{"formula": "Hg2 Se1 Te1", "sg": "P3m1, no. 156", "case": "lattice parameters set to Cd2SeTe values", "xc": "PET-OMat-S (machine-learned potential)", "frequency of the lowest Γ-point optical mode (negative values denote imaginary frequencies) [1/cm]": 18.92}
{"formula": "Sn3Zn2O5", "sg": "R-3m", "xc": "MACE-MPA-0 (machine-learned potential)", "frequency of the lowest Γ-point optical mode (negative values denote imaginary frequencies) [1/cm]": -168.5}
{"formula": "chalcopyrite CuInSe2", "case": "external pressure of 2 GPa", "xc": "DFT (LDA)", "frequency of the lowest Γ-point optical mode (negative values denote imaginary frequencies) [1/cm]": 53.98}
{"formula": "Cd1 Pb1 S1 Te1", "sg": "R3m, no. 160", "xc": "PET-OMat-S (machine-learned potential)", "frequency of the lowest Γ-point optical mode (negative values denote imaginary frequencies) [1/cm]": 53.66}
{"formula": "Cs1 K1 O1", "sg": "F-43m, no. 216", "xc": "DFT (LDA)", "frequency of the lowest Γ-point optical mode (negative values denote imaginary frequencies) [1/cm]": 131.7, "⟨ε∞⟩": 4.072}
{"formula": "AlB2-type YSi2", "case": "(0001) in-plane biaxial strain of +3%, no out-of-plane cell relaxation", "xc": "DFT (LDA)", "frequency of the lowest Γ-point optical mode (negative values denote imaginary frequencies) [1/cm]": 133.8}
{"formula": "tetradymite-type Sb2SeTe2", "case": "under biaxial strain of +1% in the (0001) plane", "xc": "DFT (LDA)", "frequency of the lowest Γ-point optical mode (negative values denote imaginary frequencies) [1/cm]": 50.53}
{"formula": "Li9P2N", "sg": "R-3m", "case": "+3% biaxial strain in the (10-10) plane", "xc": "DFT (PBEsol)", "frequency of the lowest Γ-point optical mode (negative values denote imaginary frequencies) [1/cm]": -61.49}
{"formula": "Ga2AlNP2", "sg": "Imm2", "case": "at 10 GPa", "xc": "DFT (PBE)", "frequency of the lowest Γ-point optical mode (negative values denote imaginary frequencies) [1/cm]": 81.98}
{"formula": "Ba2FeTaO6", "sg": "P4/mmm", "xc": "PET-OMat-S (machine-learned potential)", "frequency of the lowest Γ-point optical mode (negative values denote imaginary frequencies) [1/cm]": 58.40}
{"formula": "Er1 O8 V2 Y1", "sg": "I-4, no. 82", "xc": "MACE-MPA-0+D3(BJ) (machine-learned potential)", "frequency of the lowest Γ-point optical mode (negative values denote imaginary frequencies) [1/cm]": 120.2}
{"formula": "WTe2", "case": "sheet, +2% biaxial strain in its plane", "xc": "PET-OMAD-S (machine-learned potential)", "frequency of the lowest Γ-point optical mode (negative values denote imaginary frequencies) [1/cm]": 118.7}